Computed values

Formula & Symmetry & Case & Functional & Remark & Substitution energy [eV] \\
\hline
anti-ThCr2Si2-type La$_2$BiO$_2$ & - & hafnium dopant on a bismuth site (HfBi), 1 in 5 & HSE06 hybrid DFT & doubtful: it includes the strain energy of another functional's geometry & 3.09 \\
UB$_2$C & No. 166 & sulfur dopant on a carbon site (SC), 1 in 6 & MACE-MPA-0 (machine-learned potential) & - & 1.15 \\